Calculated properties

BaAuGa2 in Cmcm, orthorhombic was studied in PBEsol, where its density of states within about 0.2 eV of the Fermi level equals 0.404 states/eV per atom, its shear modulus (Hill average) equals 22.48 GPa, its Young's modulus (Hill average) equals 59.06 GPa, its Poisson's ratio (Hill average) equals 0.313, its longitudinal speed of sound in a polycrystal equals 3.170 km/s and its transverse speed of sound in a polycrystal equals 1.653 km/s.
PtAg in R-3m, rhombohedral (P = 5 GPa) was studied in PBEsol, where its density of states within about 0.2 eV of the Fermi level equals 0.686 states/eV per atom and its mean Fermi velocity equals 5.227 10⁵ m/s.
Within revTPSS, LuCuO3 in R-3c, rhombohedral is found to have a density of states within about 0.2 eV of the Fermi level of 0.243 states/eV per atom.
Within PBEsol, MgScAg2 in P4/mmm, tetragonal is found to have a density of states within about 0.2 eV of the Fermi level of 0.583 states/eV per atom, a mean Fermi velocity of 5.681 10⁵ m/s, a shear modulus (Hill average) of 30.53 GPa, a Young's modulus (Hill average) of 81.03 GPa, an elastic constant C11 of 94.82 GPa and an elastic constant C12 of 67.79 GPa.